{"compound": "BaFe2IrO6(O2)", "space_group": "P-1", "system": "(001) surface, ending in O over Ba", "method": "r2SCAN meta-GGA", "E_vac − E_F [eV]": 3.16}
{"compound": "MgBeS2", "space_group": "I-42d", "system": "Mg on Be's site", "method": "r2SCAN with HSE06 band edges", "number of unpaired electrons per defect of charge +1": 1, "number of unpaired electrons per defect of charge 0": 0.00}
{"compound": "(SbxRh1−x)2Te3 (x = 0.75)", "space_group": "R-3m, #166", "system": "random substitutional alloy", "method": "r2SCAN+rVV10", "avg. NN spacing (Sb–Te) [Å]": 3.08, "avg. NN spacing (Rh–Te) [Å]": 2.72}
{"compound": "Ba2TiS4", "space_group": "Pnma, #62", "system": "P atom occupying a S lattice site (PS), multiplicity 4, Wyckoff letter c, fractional position 0.19, 0.25, 0.4", "method": "r2SCAN+rVV10 with HSE06 band edges", "(3+/2+) CTL above the VBM [eV]": 0.74, "(3+/2+) CTL below the CBM [eV]": 2.21, "(2+/+) CTL above the VBM [eV]": 1.02, "(2+/+) CTL below the CBM [eV]": 1.93, "(+/-) CTL above the VBM [eV]": 1.35, "(+/-) CTL below the CBM [eV]": 1.60}
{"compound": "Zn2Si2SbAs3", "space_group": "C2", "system": "C on Sb's site, in the growth that favours it most", "method": "r2SCAN with HSE06 band edges", "formation energy (charge +1, Fermi level at VBM) [eV]": 3.00, "formation energy (charge 0, Fermi level at VBM) [eV]": 2.53, "formation energy (charge -1, Fermi level at VBM) [eV]": 2.55}
{"compound": "Pd2Ge0.762As0.238", "space_group": "P-62m, #189", "system": "random substitutional alloy", "method": "r2SCAN meta-GGA", "V/N [A^3/atom]": 15.1}
{"compound": "La2Rh3IrGe4", "space_group": "P-4m2, #115", "system": "(101) surface, a half layer of La termination above RhIr", "method": "r2SCAN meta-GGA", "E_vac − E_F [eV]": 3.09}
{"compound": "BaSc2Si3O10", "space_group": "P21/m, #11", "system": "(130) surface, O termination above O and O", "method": "r2SCAN meta-GGA", "energy of occupied surface states above the valence band maximum [eV]": 0.83, "unoccupied surface-state position below the conduction band edge [eV]": 0.45, "tensile surface stress τ averaged over in-plane directions [N/m]": 1.1}
{"compound": "ordered Ge0.5Si0.5O2", "space_group": "P3121, #152", "system": "(01-11) surface, a half layer of GeO2 termination above GeO2 and Si", "method": "r2SCAN meta-GGA", "γ_surf [J m⁻²]": 1.41}
{"compound": "wolframite-type MgWO4", "space_group": "P2/c", "system": "(010) surface, ending in 2 O over Mg", "method": "r2SCAN meta-GGA", "tensile surface stress τ averaged over in-plane directions [N/m]": 0.8}
{"compound": "InSiTe", "space_group": "R-3m, #166", "system": "As atom occupying a Te lattice site (AsTe)", "method": "r2SCAN+rVV10 with HSE06 band edges", "(0/-) CTL above the VBM [eV]": 0.03, "(0/-) CTL below the CBM [eV]": 0.87}
{"compound": "SiSe2", "space_group": "P21/c, #14", "system": "Si interstitial (Si(i))", "method": "r2SCAN+rVV10 with HSE06 band edges", "number of unpaired electrons per defect of charge +2": 0.00, "number of unpaired electrons per defect of charge +1": 1, "number of unpaired electrons per defect of charge 0": 0.00, "number of unpaired electrons per defect of charge -1": 1, "number of unpaired electrons per defect of charge -2": 0.00}
{"compound": "LaNiSn", "space_group": "Pnma, #62", "system": "isolated Ir impurity", "method": "r2SCAN meta-GGA", "remark": "it replaces Ni", "E_sol at the solubility limit [eV]": 0.23, "volume change ΔV [Å³ per solute atom]": 2.7}
{"compound": "ordered Mg0.25Cd0.75Te", "space_group": "P-43m, #215", "system": "Li atom occupying a Cd lattice site (LiCd), Δμ at the growth limit of lowest defect ΔH_f", "method": "r2SCAN+rVV10 with HSE06 band edges", "remark": "further charges may be stable", "formation energy (charge +1, Fermi level at VBM) [eV]": 1.38, "formation energy (charge 0, Fermi level at VBM) [eV]": 1.09, "formation energy (charge -1, Fermi level at VBM) [eV]": 1.24}
{"compound": "MnP-type PdSi", "space_group": "Pnma, #62", "system": "isolated Sr impurity", "method": "r2SCAN meta-GGA", "remark": "it replaces Si; with a chemical potential of 0.0 eV for the replaced atom", "solution energy E_sol (elemental solute reference) [eV]": 1.15}
{"compound": "Te", "space_group": "R-3, #148", "system": "(11-20) surface, Te termination above Te and Te", "method": "r2SCAN+rVV10", "γ_surf [J m⁻²]": 0.38}
{"compound": "BaNiF6", "space_group": "R-3m, #166", "method": "r2SCAN meta-GGA", "computed minimum direct band gap [eV]": 2.22}
{"compound": "La5Sn3O", "space_group": "I4/mcm, #140", "system": "(101) surface, Sn termination above 3 La", "method": "r2SCAN meta-GGA", "E_vac − E_F [eV]": 3.26}
{"compound": "BaHfTe3", "space_group": "Pnma, #62", "system": "(101) surface, a half layer of Te termination above Ba", "method": "r2SCAN+rVV10", "γ_surf [J m⁻²]": 0.47}
{"compound": "MoCr2MnAl2", "space_group": "P4mm, #99", "system": "(101) surface, CrMn0.5 (out of CrMn) termination above 2 Al and, on the other side, 0.5 Mn (out of CrMn) termination above MoCr", "method": "r2SCAN meta-GGA", "surface energy γ̄ (mean of top and bottom surfaces) [J m⁻²]": 2.22, "average isotropic surface stress (positive = tensile) [N/m]": 1.5}
{"compound": "Ca3Ga2P4", "space_group": "C2/c", "system": "Ga on P's site, site 8f at 0.11 0.33 0.48", "method": "r2SCAN with HSE06 band edges", "zero-phonon transition energy for hole capture by the q = -2 defect [eV]": 1.14, "Franck–Condon shift for hole capture at charge -2 [eV]": 0.27, "mean phonon energy ħω for hole capture at q = -2 [meV]": 29, "lower bound on the Huang–Rhys factor S for hole capture in charge state -2": 9.3, "crossing-point barrier for nonradiative multiphonon hole capture by the center in charge state -2 [eV]": 0.73, "vertical emission energy for radiative hole capture by the -2 state [eV]": 0.88}
{"compound": "Bi2OS2", "space_group": "P4/nmm, #129", "system": "F atom occupying an O lattice site (FO)", "method": "DD-RSH-CAM", "(+/0) CTL above the VBM [eV]": 1.17, "(+/0) CTL below the CBM [eV]": 0.00}
{"compound": "YSc2N3", "space_group": "P-3m1, #164", "system": "self-trapped hole (STH)", "method": "r2SCAN meta-GGA", "remark": "no self-trapped carrier was found", "polaron stabilization energy [eV]": 0.00}
{"compound": "NdPS", "space_group": "Pnma, #62", "system": "interstitial H (H(i))", "method": "DD-RSH-CAM", "remark": "4f levels left out", "(+/0) CTL above the VBM [eV]": 0.76, "(+/0) CTL below the CBM [eV]": 0.02}